| Formula | Space group | System | experiment | Method | Remark | Heat of formation [eV per atom] |
|---|---|---|---|---|---|---|
| Br3Ca2CdSb | P4/mmm, no. 123 | - | - | LDA | - | -1.51 |
| beta-Sr2SiO4 | P21/c | - | formation enthalpy -2329 kJ/mol (monoclinic) | MACE-MPA-0+D3(BJ) (machine-learned potential) | - | -3.29 |
| Mo3S8SrW3 | P1, no. 1 | - | - | mBEEF | doubtful: it includes the strain energy of another functional's geometry | -0.84 |
| HLuTe | P-6m2, no. 187 | - | - | PBEsol | - | -1.11 |
| Ag2SSe5Ta2 | Cm, no. 8 | - | - | PET-OMAD-S (machine-learned potential) | - | -0.56 |
| Mo3ReS10Ta | Cm, no. 8 | two-dimensional (2D) nanosheet, thickness 1 layer | - | vdW-DF-cx | doubtful: it includes the strain energy of another functional's geometry | -1.02 |
| Cu10Sn3 | P63/m | - | - | r²SCAN+SOC | doubtful: it includes the strain energy of another functional's geometry | 0.03 |
| InIr2O7Y | Imma, no. 74 | - | - | r²SCAN | - | -1.81 |